[PBEsol on r2SCAN geometries] MoC (space group P-6m2, #187), vacancy-assisted Si migration, replacing molybdenum, with a molybdenum-site vacancy as its partner (remark: not checked against measurements): vacancy–solute binding energy, positive for attraction = 0.62 eV
[PBEsol on r2SCAN geometries] Ta2N (space group P-31m, #162), vacancy-assisted Ir migration, replacing tantalum, with a tantalum-site vacancy as its partner (remark: not checked against measurements): vacancy–solute binding energy, positive for attraction = 0.42 eV
[r2SCAN meta-GGA] NbC (space group Fm-3m, #225), vacancy-assisted La migration, replacing niobium, with a niobium-site vacancy as its partner (remark: not checked against measurements; may not be converged with the cell's size; the host rearranges differently round the pair and the lone vacancy; in the lowest pair an atom of C has filled the Nb vacancy and left its own site empty): vacancy–solute binding energy, positive for attraction = 0.39 eV
[r2SCAN meta-GGA] Mo3Al (space group Pm-3n, #223), vacancy-assisted Sn migration, replacing molybdenum, with a molybdenum-site vacancy as its partner (remark: not checked against measurements): vacancy–solute binding energy, positive for attraction = 1.62 eV
[RPBE on r2SCAN geometries] OsAl (space group Pm-3m, #221), vacancy-assisted Mn migration, replacing aluminum, with an aluminum-site vacancy as its partner (remark: not checked against measurements; in the lowest pair an atom of Os has filled the Al vacancy and left its own site empty): vacancy–solute binding energy, positive for attraction = 0.01 eV
[r2SCAN meta-GGA] NiAl (space group Pm-3m, #221), vacancy-assisted Bi migration, replacing aluminum, with an aluminum-site vacancy as its partner (remark: not checked against measurements; in the lowest pair an atom of Ni has filled the Al vacancy and left its own site empty): vacancy–solute binding energy, positive for attraction = 1.00 eV
[RPBE on r2SCAN geometries] Re (space group P63/mmc, #194), vacancy-assisted K migration, replacing rhenium, with a rhenium-site vacancy as its partner (remark: not checked against measurements; may not be converged with the cell's size): vacancy–solute binding energy, positive for attraction = 1.90 eV
[r2SCAN meta-GGA] ZrSi2 (space group Cmcm, #63), vacancy-assisted Sc migration, on Zr's site, paired with a Zr vacancy, axes c < a < b (remark: not checked against measurements): vacancy–solute binding energy, positive for attraction = -0.06 eV
[PBEsol on r2SCAN geometries] HfB2 (space group P6/mmm, #191), vacancy-assisted Sc migration, replacing hafnium, with a hafnium-site vacancy as its partner (remark: not checked against measurements; may not be converged with the cell's size): vacancy–solute binding energy, positive for attraction = -0.20 eV
[RPBE on r2SCAN geometries] Pd2Si (space group P-62m, #189), vacancy-assisted Mo migration, replacing palladium, with a palladium-site vacancy as its partner (remark: not checked against measurements): vacancy–solute binding energy, positive for attraction = 0.14 eV
[RPBE on r2SCAN geometries] Ni2Al3 (space group P-3m1, #164), vacancy-assisted Os migration, replacing nickel, with a nickel-site vacancy as its partner (remark: not checked against measurements): vacancy–solute binding energy, positive for attraction = 0.10 eV
[RPBE on r2SCAN geometries] Nb2N (space group P-31m, #162), vacancy-assisted Au migration, replacing niobium, with a niobium-site vacancy as its partner (remark: not checked against measurements): vacancy–solute binding energy, positive for attraction = 0.57 eV
[optB86b-vdW on r2SCAN geometries] NbSi2 (space group P6222), Ru migration by the vacancy mechanism, on Nb's site, paired with a vacancy of Nb (remark: not checked against measurements): vacancy–solute binding energy, positive for attraction = 0.34 eV
[optB86b-vdW on r2SCAN geometries] V2AlC (space group P63/mmc, #194), vacancy-assisted Re migration, replacing aluminum, with an aluminum-site vacancy as its partner (remark: not checked against measurements): vacancy–solute binding energy, positive for attraction = -0.04 eV
[r2SCAN meta-GGA] Ti2AlC (space group P63/mmc), Ge migration by the vacancy mechanism, on Al's site, paired with a vacancy of Al (remark: not checked against measurements): vacancy–solute binding energy, positive for attraction = 0.17 eV
[PBEsol on r2SCAN geometries] TaN (space group P-62m, #189), vacancy-assisted Ca migration, replacing tantalum, with a tantalum-site vacancy as its partner (remark: not checked against measurements; may not be converged with the cell's size): vacancy–solute binding energy, positive for attraction = -0.45 eV